Calculated properties

| formula | symmetry | case | method | remark | result |
|---|---|---|---|---|---|
| trigonal tantalum heminitride (Ta2N) | P-3m1 | Ru randomly substituted for Ta, 5% of Ta sites, equivalent to 3.0 per 100 total lattice sites | PBEsol | - | RMS atomic displacement from lattice sites 0.09 Å; ε₁,max over all cells, relative to the perfect crystal at equal volume, ±2 points 1.1 % |
| CoSi2 | Fm-3m | randomly placed interstitial C atoms, 2.9 per 100 lattice sites, begun on the site that a learned potential chose | PBEsol | the interstitials may not be on their most stable site; not fully relaxed | RMS atomic displacement from lattice sites 0.30 Å; ε₁,max over all cells, relative to the perfect crystal at equal volume, ±2 points 0.6 %; mean number of silicon neighbours around an interstitial 4.1; mean number of cobalt neighbours around an interstitial 1 |
| cubic scandium trialuminide (Al3Sc) | Pm-3m | Mo randomly substituted for Sc, 23% of Sc sites, equivalent to 5.8 per 100 total lattice sites | PBEsol | - | RMS atomic displacement from lattice sites 0.09 Å; ε₁,max over all cells, relative to the perfect crystal at equal volume, ±2 points 0.6 % |
| cubic nickel monoaluminide (NiAl) | Pm-3m | Mo randomly substituted for Ni, 24% of Ni sites, equivalent to 11.8 per 100 total lattice sites | PBEsol | - | RMS atomic displacement from lattice sites 0.15 Å; ε₁,max over all cells, relative to the perfect crystal at equal volume, ±2 points 2.5 % |
| CoAl | Pm-3m | randomly placed interstitial C atoms, 11.8 per 100 lattice sites, begun with parallel moments | PBEsol | a cell changed shape, which a film might not allow; not fully relaxed | RMS atomic displacement from lattice sites 0.21 Å; ε₁,max over all cells, relative to the perfect crystal at equal volume, ±2 points 3.9 %; mean number of aluminum neighbours around an interstitial 3.6; mean number of cobalt neighbours around an interstitial 2.2 |
| rhombohedral calcium disilicide (CaSi2) | R-3m | Si randomly substituted for Ca, 18% of Ca sites, equivalent to 6.1 per 100 total lattice sites | PBEsol | many defects may have changed form on relaxing; not fully relaxed | RMS atomic displacement from lattice sites 0.34 Å; ε₁,max over all cells, relative to the perfect crystal at equal volume, ±2 points 1.1 % |
| cubic molybdenum (Mo) | Im-3m | Ni randomly substituted for Mo, N_defects/N_sites = 3.0/100 | PBEsol | - | RMS atomic displacement from lattice sites 0.03 Å; ε₁,max over all cells, relative to the perfect crystal at equal volume, ±2 points 0.1 % |
| CuAl2 | I4/mcm | randomly placed Ir atoms on Cu sites, 2.9 per 100 lattice sites, or 9% of the Cu sites | PBEsol | - | RMS atomic displacement from lattice sites 0.05 Å; ε₁,max over all cells, relative to the perfect crystal at equal volume, ±2 points 0.6 % |
| cubic wolfram (W) | Im-3m | Zn randomly substituted for W, N_defects/N_sites = 6.0/100 | PBEsol | - | RMS atomic displacement from lattice sites 0.03 Å; ε₁,max over all cells, relative to the perfect crystal at equal volume, ±2 points 0.1 % |
| orthorhombic zirconium disilicide (ZrSi2) | Cmcm | N atoms dispersed at random in the lattice interstices, N_defects/N_sites = 5.9/100 | PBEsol | the interstitials may not be on their most stable site | RMS atomic displacement from lattice sites 0.08 Å; ε₁,max over all cells, relative to the perfect crystal at equal volume, ±2 points 2.2 %; mean number of silicon neighbours around an interstitial 2; mean number of zirconium neighbours around an interstitial 2.1 |
| cubic elemental tantalum (Ta) | Im-3m | Zn randomly substituted for Ta, N_defects/N_sites = 6.0/100 | PBEsol | - | RMS atomic displacement from lattice sites 0.04 Å; ε₁,max over all cells, relative to the perfect crystal at equal volume, ±2 points 0.4 % |